First-principles data

- Ag3AsSe3 (space group R3c, No. 161), at the lattice parameters of Ag3AsS3: DFT (r2SCAN) avg. NN distance r_NN 2.466 Å, avg. NN distance at the Se site (4 neighbors) 2.581 Å
- Pd2Pt2Si (palladium platinum silicide) (space group Cmmm, No. 65): PET-OMat-S (machine-learned potential) (remark: without LO-TO splitting) ω_max(Γ) 345 cm⁻¹
- AgTi7 intermetallic (space group Fm-3m, No. 225): PET-OMAD-S (machine-learned potential) formation energy from the elements 0.07 eV atom⁻¹
- HfZr2PdNi3Sb4 (space group Pm): hybrid DFT (HSE06) computed electronic band gap 0.00 eV
- SrCd2Br6 (strontium cadmium bromide) (space group C2/m, No. 12): hybrid DFT (HSE06) (remark: doubtful: the result may have an error that comes from the set-up or the analysis) average Br-site bond length (first coordination sphere) 3.041 Å
- ScTaCoZn intermetallic (space group P4mm, No. 99): DFT-PBEsol electronic density of states near the Fermi level (within about 0.2 eV) 0.740 states/eV per atom, average Fermi velocity 2.596 10⁵ m/s
- MgSbS2I (space group C2/m): PET-OMAD-S (machine-learned potential) compression modulus 38 GPa
- FeCo2Rh intermetallic (space group I4/mmm, No. 139): RPA@PBEsol (remark: doubtful: it includes the strain energy of another functional's geometry) formation energy from the elements 0.02 eV atom⁻¹
- MgLi2SnS4 (magnesium lithium tin sulfide) (space group P-42m, No. 111): DFT-PBEsol (remark: doubtful) effective mass of electrons 0.28 mₑ
- ZrPt3 intermetallic (space group I4/mmm, No. 139), at the lattice parameters of ZrAl3: hybrid DFT (HSE06) computed electronic band gap 0.00 eV
- V4Si2CN (space group P-3m1, No. 164): DFT-PBEsol formation energy from the elements -0.78 eV atom⁻¹
- Cs2Mg2KTlTe4 (space group Cm, No. 8): DFT (r2SCAN) (remark: doubtful) direction-averaged hole mass m_h (harmonic mean) 0.757 mₑ
- LaCdPS (space group R-3m): PET-MAD-S 1.6 (machine-learned potential) lowest ω_opt(Γ) (< 0 if imaginary) 52.72 cm⁻¹
- La3RuGa intermetallic (space group Fmmm, No. 69): r²SCAN-L computed electronic band gap 0.00 eV
- W2Co2Ni3 intermetallic (space group Cmmm, No. 65), spiral order, spins rotating in 120° steps: DFT (LDA) computed electronic band gap 0.00 eV
- HfPdSb (hafnium palladium antimonide) (space group P-62m, No. 189): DFT (LDA) volume 18.6 Å^3/atom
- Ti2PdAg intermetallic (space group Fm-3m, No. 225): AM05 electronic density of states near the Fermi level (within about 0.2 eV) 1.633 states/eV per atom, average Fermi velocity 2.283 10⁵ m/s, maximum atom-resolved spin moment 0.000 μB
- Ti3TaCo4 (space group R-3m): EAM (force field) elastic tensor component C44 30.13 GPa, Poisson's ratio from the Hill-averaged bulk and shear moduli 0.405, longitudinal wave velocity of the polycrystalline aggregate 4.648 km s⁻¹, speed of sound (shear waves, polycrystal) 1.856 km s⁻¹, Debye temperature from elastic constants 258.9 K
- BaSrFe4O8 (barium strontium iron oxide) (space group P-31m, No. 162): DFT (r2SCAN) (remark: not the ground state) magnetic moment per atom 1.43 μB/atom
- Ta7Ru (space group I4/mmm): DFT (r2SCAN) elastic tensor component C33 315.9 GPa, elastic tensor component C44 63.15 GPa, Poisson's ratio from the Hill-averaged bulk and shear moduli 0.357, longitudinal wave velocity of the polycrystalline aggregate 4.346 km s⁻¹, speed of sound (shear waves, polycrystal) 2.051 km s⁻¹, Debye temperature from elastic constants 265.5 K
- C4H4BI3N2 (space group P-1, No. 2): rVV10 (remark: doubtful) effective mass of electrons 2.89 mₑ
- Mg2C (space group Fm-3m), -0.75% biaxial strain in the (001) plane: DFT (r2SCAN) computed direct gap E_g,dir 2.074 eV
- C4H9NSe3 (space group P212121, No. 19): rVV10 volume 13.3 Å^3/atom
- perovskite lanthanum lutetium oxide, (100) biaxial strain, ε_∥ = -3.6%, ε_⊥ = 0: DFT-PBEsol direction-averaged hole mass m_h (harmonic mean) 1.112 mₑ, strain energy per atom 45.20 meV atom⁻¹, mean in-plane stress σ_∥ (positive = tensile) -14.43 GPa